Simulation summary

At the GGA-PBE level, trigonal SiSn (P-3m1) shows a density of 4.379 g/cm³, a mean distance to the nearest neighbour of 2.572 Å, a lattice constant a of 4.254 Å, a lattice constant c of 21.31 Å and a mean distance from the Sn site to its 4 nearest neighbours of 2.709 Å.